First-principles data

Hg₃RbNa₂BiAs [P3m1, No. 156]
functional: DFT-r2SCAN
electronic density of states near the Fermi level (within about 0.2 eV): 0.335 states/eV per atom

MgBeSi₂As₄ [I4̄, No. 82]
functional: DFT-r2SCAN
directionally averaged hole effective mass (harmonic mean): 0.270 m₀